{"formula": "indium zinc oxide (amorphous, 1 In per 5 Zn)", "case": "O atom (bonded to 1 In and 3 Zn; 3.16 Å from the defect) at an O vacancy (charge 0; the missing O was bonded to 1 In and 3 Zn; nearest metals Zn at 1.6 Å, Zn at 2.1 Å, Zn at 2.3 Å, In at 2.6 Å and Zn at 3.3 Å)", "xc": "LAK on r²SCAN geometries", "remark": "such values missed their lab check; a learned potential made the glass; the sign means little, as η is near 1", "quadrupole coupling C_Q of ¹⁷O [MHz]": 1.04}